Simulation summary

RPBE//rev-vdW-DF2 predicts that the reaction MoO2Br2* → MoOBr2* + O* on Mo(321) precovered with 6.3 Br per nm² (1.11 nm² cell) (remark: the layer rearranges into a higher form than its reference, and a lower one may exist) has a forward activation barrier from the adsorbed reactant of 0.61 eV, an ETS relative to the gas-phase reactant of -0.22 eV and a coverage-induced shift of the transition-state energy from its clean-surface value, both relative to the gas phase of 3.97 eV.
r2SCAN+rVV10//rev-vdW-DF2 predicts that conversion of the ring species cyclo[CH(CH2CH3)CH2CH2CH2CH2]* to cyclo[C(CH2CH3)CH2CH2CH2CH2]* with release of H* onto Rh(100) (remark: the same calculation in rev-vdW-DF2 missed its lab check) has a forward activation barrier from the adsorbed reactant of 0.59 eV and an ETS relative to the gas-phase reactant of -0.52 eV.
r2SCAN+rVV10//rev-vdW-DF2 gives CHCHCCHCO* dissociation to CHCHCCHC* + O* at the (100) surface of iridium (remark: the same calculation in rev-vdW-DF2 missed its lab check) a forward activation barrier from the adsorbed reactant of 1.09 eV.
RPBE//rev-vdW-DF2 predicts that the reaction Ru(Me-amd)2(CO)2* → Ru(Me-amd)2(CO)* + CO* on Ru(10-15) precovered with 5.9 CH3 per nm² (1.69 nm² cell, Me-amd: N,N'-dimethylacetamidinate) (remark: the layer rearranges into a higher form than its reference, and a lower one may exist; the saddle has no imaginary mode on a rigid slab; the search may have missed a lower arrangement of the layer; the reactant is unbound in this method, so this means little) has a forward activation barrier from the adsorbed reactant of 0.46 eV.
RPBE//rev-vdW-DF2 predicts that CHOH* → COH* + H* on Al/Ru-terminated RuAl(110) (remark: the saddle is mainly another motion than the bond's breaking) has a forward activation barrier from the adsorbed reactant of 0.25 eV.
optB88-vdW//rev-vdW-DF2 predicts that the reaction SiFI* → SiF* + I* on Co/Si-terminated CoSi2(110) (remark: the same calculation in rev-vdW-DF2 missed its lab check) has a forward activation barrier from the adsorbed reactant of 0.29 eV.